When the (100) surface of HfO2 (Pca21) (7.9 Å film) is calculated with PW91, the ionization potential is 7.13 eV. When a (001) slab of β-MoB (#63) (t_film = 4.6 Å) is calculated with DFT (PBE) (remark: doubtful: it includes the strain energy of another functional's geometry), the surface energy is 3.42 J/m². We ran r2SCAN meta-GGA on a (110) slab of rock-salt LiH (t_film = 8.5 Å) and found that its electron affinity is 0.83 eV. We ran optB88-vdW on a neutral vacant Se site in orthorhombic PdSe2 (24-atom supercell) and found that its density of states within about 0.4 eV of the Fermi level is 0.622 states/eV per atom.